Simulation summary

1. cubic cesium lead bromide, pressure: 2 GPa: GW (G0W0@PBE) calculated minimum direct band gap 2.299 eV